Computed values

compound & symmetry & system & theory & formation energy [eV per atom] \\
\hline
monoclinic RhTeBr & C2/m, monoclinic & two-dimensional structure, 1 monolayer & rVV10 & -0.44 \\